Calculated properties

rVV10 gives a sheet of Sn4Se5S3 (Cm) (1 layer) (remark: doubtful) an ionization potential of 6.17 eV.